First-principles data

Formula & Case & Functional & Frequency of the lowest Γ-point optical mode (negative values denote imaginary frequencies) [cm⁻¹] \\
\hline
HfSeO & sheet, +1% biaxial strain in its plane & r2SCAN & 128.7 \\